First-principles data

B-for-Si substitution at the (131) twin interface in TiSi$_2$ with the C54 structure, substituting for Si on the boundary plane, one solute atom per 0.73 nm², with a the shortest axis and c the longest by DFT (r2SCAN) (remark: not checked against measurements; the solute relaxes over 1 Å off that site) -> segregation energy from a substitutional site in bulk TiSi2 (negative if bound) -0.29 eV